First-principles data

At the GW (G0W0 from PBE) level, Al2InPAs2 (Imm2) shows a theoretical bandgap energy of 2.09 eV.
According to PBE, ordered WSe1.75Te0.25 (P3m1) ((0001)-plane biaxial strain: -4.5%, cell clamped out of plane) has a theoretical bandgap energy of 0.49 eV.
At the LDA (VWN) level, Ga2Cr3Mo3 (R32) (at the lattice parameters of Mo3Cr3Si2) shows a theoretical bandgap energy of 0.00 eV.
According to SCAN, zinc selenide (ZnSe) (P6_222) has a theoretical bandgap energy of 1.17 eV. Experiment gives ZnSe (zincblende, F-43m) a band gap of 2.82 eV (0 K).
According to LDA, Nb2TiHfN4 (P2/m) (+0.75% equibiaxial strain in (001)) has a theoretical bandgap energy of 0.00 eV.
According to HSE06@PBE, ordered Ga0.5Al0.5N (P3m1) (uniaxially strained by -2% along [1-100]) has a theoretical bandgap energy of 3.83 eV.
According to vdW-DF-cx, rock salt sodium fluoride (+2% strain along [110], no Poisson relaxation) has a theoretical bandgap energy of 6.13 eV. Experiment gives unstrained NaF (Fm-3m) a band gap of 11.5 eV.
At the HSE06@PBE level, AlBiO3 (R3m) (P = 7.5 GPa) shows a theoretical bandgap energy of 3.81 eV.
At the revPBE+D3(BJ) level, Cs2TlBiBr6 (Fm-3m) shows a theoretical bandgap energy of 1.81 eV.
At the HSEsol level, Ga8P3NAs4 (R3m) shows a theoretical bandgap energy of 0.00 eV.
At the HSE06@PBE level, NaP2BiSe6 (P21) (-0.5% biaxial strain in the (001) plane) shows a theoretical bandgap energy of 2.46 eV.
At the HSE06@PBE level, monoclinic sodium azide (P = 6 GPa) shows a theoretical bandgap energy of 5.65 eV.
At the PBE level, Rb2Au2I3Cl3 (Fmm2) shows a theoretical bandgap energy of 0.55 eV.
At the PBE0@PBE level, an isolated sheet of AgBP2S6 (biaxially strained in plane by -1.5%) shows a theoretical bandgap energy of 3.04 eV.
At the HSE06@PBE level, SnSe2O6 (Pa-3) (uniaxially strained by -0.75% along [001]) shows a theoretical bandgap energy of 4.71 eV.
According to PBE, wurtzite aluminum antimonide (P6_3mc) has a theoretical bandgap energy of 1.01 eV. As measured, AlSb (cubic, F-43m) has a band gap of 1.62 eV (298 K).